First-principles data

Q: What does DD-r2SCAN give for Al_Si in alpha-quartz silica (net spin 1 μB at charge 0 and 0 μB at charge -1) (remark: such values missed their lab check)?
A: The PL band width W(0 K) for electron capture by the 0 state is 0.79 eV.

Q: What does LAK on r2SCAN geometries give for an O atom (bonded to 1 In and 3 Zn at 1.95 to 2.16 Å) in amorphous indium-zinc oxide (1:1 In:Zn) (defect-free, quenched sample 4) (remark: such values missed their lab check; a learned potential made the glass)?
A: The ¹⁷O quadrupole coupling C_Q (eQV_zz/h) is 2.80 MHz.

Task: estimate the a mean-field microkinetic model on rev-vdW-DF2 (worse than guessing on published processes) result for thermal ALD of NbSi2 on Si-terminated NbSi2(10-12) from NbF5, then SiH2Cl2 (doses: 10 Pa for 2 s then 100 Pa for 10 s, with 5 s purges) (remark: this model missed its lab check; some by-products' volatility is assumed; saturation is unsure, as dense layers rebuild the surface; no growth of NbSi2, with solid Nb3Cl8 favoured; that may be false, as this functional puts deposition too far uphill; not yet steady).
Answer: net areal density of Nb atoms added per cycle at 100 °C 0.014 atoms/nm² and net areal density of Si atoms added per cycle at 100 °C 0.00 atoms/nm²

Q: What does r2SCAN give for an O atom (bonded to 1 In, 1 Ga and 2 Zn; 2.80 Å from the defect) at an O vacancy holding one H (charge -1; as H on metal; the missing O was bonded to 2 In and 1 Ga; nearest metals In at 1.9 Å, Ga at 2.1 Å, In at 2.3 Å, Zn at 2.7 Å and Zn at 3.2 Å) in a-InGaZnO (In:Ga:Zn = 2:1:1) (remark: such values missed their lab check; a learned potential made the glass; it may ionize in a larger cell; metals trap two of the electrons, and in HSE06 such forms are almost never as stable as charge +1; the sign means little, as η is near 1)?
A: The ¹⁷O quadrupole coupling C_Q (eQV_zz/h) is -0.97 MHz and the EFG asymmetry parameter η is 0.91.

Task: estimate the r2SCAN+rVV10 + harmonic transition-state theory on rescaled rev-vdW-DF2 geometries and vibrations result for outward diffusion of O at the Si-terminated IrSi(011) surface (axes b < a < c, 1.3 O atoms/nm², from its most stable site 2.15 to 4.3 Å deep to that up to 2.15 Å deep) (remark: not checked against measurements; a whole plane shifted sideways, so it may depend on the slab's size).
Answer: log₁₀(k/s⁻¹) at 200 °C 7.0, log₁₀(k/s⁻¹) at 300 °C 8.0 and log₁₀(k/s⁻¹) at 400 °C 8.7

Q: What does r2SCAN on r2SCAN+rVV10 geometries give for the reaction Si-O + H2O → Si-OH + H-O of one molecule with one Si-O bond in amorphous CaMgSi2O6 (at one 1.68 Å bond picked as typical, with the attacked Si bonded to 4 O, and the leaving O to 2 Si and 1 Ca at angles of 89° and 124° to the bond) (remark: barely checked against measurements; a learned potential made the glass; other bonds change too; probably about 0.2 eV too low, to judge by coupled cluster on molecules; the search is unsure in glasses with a metal; includes the molecule's move from another atom, where it may react more easily)?
A: The transition-state energy above the molecule's lowest state beside the bond is 1.01 eV.

Q: What does r2SCAN+rVV10 give for the etch step H(g) → H (on its neighbour Si), with the surface's Ge-Si parted (the first reaction of H• near the Ge-Si back bond of (*Si)2GeH2; once the site has reacted with 1 H2) on Si₀.₅Ge₀.₅(100)-(2×1), with one H on each dimer atom (at a site where one Si atom starts bonded to Si at 2.36, Ge at 2.38, Ge at 2.39, Ge at 2.40 Å, 1.22 nm² cell) (remark: one random arrangement of the alloy)?
A: The ΔE_ZPE for the reaction, from isolated reactants to product is 0.19 eV.

Task: estimate the harmonic transition-state theory on RPBE//rev-vdW-DF2 result for CCN* dissociation into CN* and C* on the Al/Sc-terminated Al₃Sc(111) surface (remark: an adsorbed atom has sunk below the surface; the surface itself rearranges).
Answer: log10 of the reverse rate constant in s⁻¹ at 300 °C, per site at unit coverages 2.2

Q: What does LDA give for the tetragonal (P42/nmc) phase of HfO₂ doped with Y on 12.5% of cation sites, with 3.12% of the O sites vacant for charge compensation (stress-free, one quasi-random Hf28Y4O62 cell) (remark: the tetragonal cell is distorted, and is tetragonal only on average)?
A: The smallest pseudocubic lattice constant is 5.053 angstrom, the intermediate pseudocubic lattice constant is 5.055 angstrom and the longest edge of the pseudocubic cell is 5.070 angstrom.

Task: estimate the HSE06 ΔSCF on r2SCAN geometries result for C on Al's site next to a vacancy of O in α-Al2O3 in R-3c (charge +1, atom: O with 1 C at 1.34 Å and 2 Al at 1.96 to 2.24 Å, 1.3 Å from the defect) (remark: such values missed their lab check).
Answer: O 1s BE shift vs. pristine crystal 1.99 eV

Task: estimate the r2SCAN+rVV10 result for the reaction Si-O + HF → Si-F + H-O of one molecule with one Si-O bond in borophosphosilicate glass (BPSG) with 3 B and 2 P atoms per 14 Si atoms (Si₂₈B₆P₄O₇₅ cell) (at one 1.63 Å bond picked for a low transition state, with the attacked Si bonded to 4 O, and the leaving O to 2 Si at an angle of 126° to the bond, in the product) (remark: the glass is a bond-switching model).
Answer: net Bader charge of the silicon atom under attack 3.27 e, QTAIM charge of the leaving O atom -1.47 e, Bader charge of the fluorine from the molecule -0.86 e and Bader charge on the transferred H atom 0.68 e

Q: What does r2SCAN+rVV10 give for tetragonal (P42/nmc) HfO2 with Y on 6.25% of the cation sites and Ta on 6.25% of the cation sites (clamped to the polar phase's (001) plane at 0% biaxial strain, in its own lowest orientation, one quasi-random Hf28Y2Ta2O64 cell) (remark: this method missed its lab check; the tetragonal cell is distorted, and is tetragonal only on average; linear only in small fields)?
A: The average clamped static dielectric constant is 41.0, the static ε^S33 in the film frame, with the fourfold axis in the film plane is 55.0, the lowest principal static κ at fixed strain is 19.3, the middle principal static relative permittivity at fixed strain is 43.3 and the largest principal static dielectric constant at fixed strain is 60.4.

Q: What does r2SCAN+rVV10//rev-vdW-DF2 give for MoF3 in R-3c (remark: not checked against measurements; has imaginary modes; open d shells are described poorly without a U)?
A: The enthalpy of formation is -2.6 eV/atom.

Q: What does rev-vdW-DF2 give for B in place of one Ti atom 0.2 Å below the Si/Ti-terminated Ti5Si3(0001) surface (B relaxes off the site) (remark: this method missed its lab check on pure metals)?
A: The formation energy of substitutional B at the Ti site relative to BH₃(g) − 3/2 H₂(g) and Ti(s) is 0.30 eV and the segregation energy relative to the equivalent site 5.1 Å below the surface (negative if this site is favored) is -1.66 eV.

Task: estimate the CCSD(T)//ωB97X-D3(BJ) result for the gas-phase dissociative ionization e⁻ + GeCl(OMe) → Ge(OMe) + Cl⁺ + 2 e⁻ (remark: not checked against measurements).
Answer: 0 K thermochemical threshold energy 17.17 eV

Q: What does RPBE on rescaled r2SCAN geometries give for Hᵢ in TiAl₃ (titanium trialuminide) in I4/mmm (most stable site, H taken from H2 gas) (remark: not checked against measurements)?
A: The dissolution energy neglecting zero-point vibrations is 0.29 eV and the heat of solution with the ZPE correction calculated in r2SCAN is 0.33 eV.